Calculated properties

At the Meep, on r2SCAN+rVV10 with the gap of HSE06 level, antifluorite Mg2Si (gap: HSE06, wavelength: 326, period: 90, width: 27, height: 134) shows a wire-grid extinction ratio (ER) at λ = 326 nm of 37.3 dB and a wire-grid polarizer transmittance at 326 nm of 72 %.